First-principles data

an isolated pair of neutral Kr and Ta atoms (lowest electronic state found, relative to the separate atoms) was studied in scalar-relativistic MP2 (remark: not checked against measurements; lacks spin-orbit coupling, which matters here), where its pair interaction energy at an interatomic distance of 1.1 Å equals 141.6 eV, its pair interaction energy at an interatomic distance of 1.2 Å equals 93.97 eV, its pair interaction energy at an interatomic distance of 1.3 Å equals 62.82 eV, its pair interaction energy at an interatomic distance of 1.4 Å equals 42.53 eV, its pair interaction energy at an interatomic distance of 1.5 Å equals 28.77 eV and its pair interaction energy at an interatomic distance of 1.6 Å equals 19.52 eV.

a single gas-phase pair of neutral K and Hg atoms (lowest electronic state found, relative to the separated-atom limit) was studied in scalar-relativistic PBE0 (remark: not checked against measurements), where its pair interaction energy at an interatomic distance of 2.2 Å equals 3.034 eV, its pair interaction energy at an interatomic distance of 2.4 Å equals 1.659 eV, its pair interaction energy at an interatomic distance of 2.6 Å equals 0.869 eV, its pair interaction energy at an interatomic distance of 2.8 Å equals 0.417 eV, its pair interaction energy at an interatomic distance of 3 Å equals 0.164 eV and its pair interaction energy at an interatomic distance of 3.25 Å equals 0.005 eV.

Within scalar-relativistic CCSD(T), a single gas-phase pair of neutral Al and Ta atoms (lowest electronic state found, relative to the separated-atom limit) (remark: not checked against measurements; lacks spin-orbit coupling, which matters here) is found to have a pair interaction energy at an interatomic distance of 0.9 Å of 176.2 eV, a pair interaction energy at an interatomic distance of 1 Å of 115.0 eV, a pair interaction energy at an interatomic distance of 1.1 Å of 74.32 eV, a pair interaction energy at an interatomic distance of 1.2 Å of 48.33 eV, a pair interaction energy at an interatomic distance of 1.3 Å of 31.66 eV and a pair interaction energy at an interatomic distance of 1.4 Å of 20.88 eV.

Within scalar-relativistic r²SCAN, a single gas-phase pair of neutral Mo and Hg atoms (lowest electronic state found, relative to the separated-atom limit) (remark: not checked against measurements) is found to have a pair interaction energy at an interatomic distance of 2.6 Å of -0.094 eV and a pair interaction energy at an interatomic distance of 2.8 Å of -0.287 eV.

Within scalar-relativistic ωB97M-V, an isolated pair of neutral Li and Hg atoms (lowest electronic state found, relative to the separate atoms) (remark: not checked against measurements) is found to have a pair interaction energy at an interatomic distance of 2.6 Å of -0.091 eV.

Within scalar-relativistic MP2, an isolated pair of neutral In and Ta atoms (lowest electronic state found, relative to the separate atoms) (remark: not checked against measurements) is found to have a pair interaction energy at an interatomic distance of 0.45 Å of 5490.5 eV and a pair interaction energy at an interatomic distance of 1 Å of 266.3 eV.

a single gas-phase pair of neutral F and Cu atoms (lowest electronic state found, relative to the separated-atom limit) was studied in scalar-relativistic LDA (remark: not checked against measurements), where its pair interaction energy at an interatomic distance of 1 Å equals 27.32 eV, its pair interaction energy at an interatomic distance of 1.1 Å equals 13.01 eV, its pair interaction energy at an interatomic distance of 1.2 Å equals 4.490 eV, its pair interaction energy at an interatomic distance of 1.3 Å equals -0.423 eV, its pair interaction energy at an interatomic distance of 1.4 Å equals -3.128 eV and its pair interaction energy at an interatomic distance of 1.5 Å equals -4.511 eV.

Within scalar-relativistic CCSD(T), a single gas-phase pair of neutral Se and Br atoms (lowest electronic state found, relative to the separated-atom limit) (remark: not checked against measurements) is found to have a pair interaction energy at an interatomic distance of 2 Å of -1.402 eV and a pair interaction energy at an interatomic distance of 2.2 Å of -2.220 eV.

an isolated pair of neutral Be and Zr atoms (lowest electronic state found, relative to the separate atoms) was studied in scalar-relativistic r²SCAN (remark: not checked against measurements; r2SCAN's free Zr atom has a configuration that isn't the lowest in CCSD(T)), where its pair interaction energy at an interatomic distance of 1.3 Å equals 9.003 eV, its pair interaction energy at an interatomic distance of 1.4 Å equals 6.082 eV, its pair interaction energy at an interatomic distance of 1.5 Å equals 4.159 eV, its pair interaction energy at an interatomic distance of 1.6 Å equals 2.791 eV, its pair interaction energy at an interatomic distance of 1.8 Å equals 0.877 eV and its pair interaction energy at an interatomic distance of 2 Å equals -0.356 eV.

Within scalar-relativistic ωB97M-V, a single gas-phase pair of neutral Ne and La atoms (lowest electronic state found, relative to the separated-atom limit) (remark: not checked against measurements) is found to have a pair interaction energy at an interatomic distance of 1.8 Å of 4.239 eV, a pair interaction energy at an interatomic distance of 2 Å of 1.941 eV, a pair interaction energy at an interatomic distance of 2.2 Å of 0.917 eV, a pair interaction energy at an interatomic distance of 2.4 Å of 0.427 eV, a pair interaction energy at an interatomic distance of 2.6 Å of 0.224 eV and a pair interaction energy at an interatomic distance of 2.8 Å of 0.136 eV.

a single gas-phase pair of neutral Mg and Sr atoms (lowest electronic state found, relative to the separated-atom limit) was studied in scalar-relativistic Hartree-Fock (remark: not checked against measurements), where its pair interaction energy at an interatomic distance of 0.2 Å equals 8677.1 eV, its pair interaction energy at an interatomic distance of 0.25 Å equals 5420.0 eV, its pair interaction energy at an interatomic distance of 0.3 Å equals 3539.1 eV, its pair interaction energy at an interatomic distance of 0.35 Å equals 2417.3 eV, its pair interaction energy at an interatomic distance of 0.4 Å equals 1724.7 eV and its pair interaction energy at an interatomic distance of 0.45 Å equals 1276.6 eV.

Within scalar-relativistic LDA, an isolated pair of neutral P and Re atoms (lowest electronic state found, relative to the separate atoms) (remark: not checked against measurements) is found to have a pair interaction energy at an interatomic distance of 0.6 Å of 856.6 eV, a pair interaction energy at an interatomic distance of 0.7 Å of 504.4 eV and a pair interaction energy at an interatomic distance of 0.8 Å of 308.5 eV.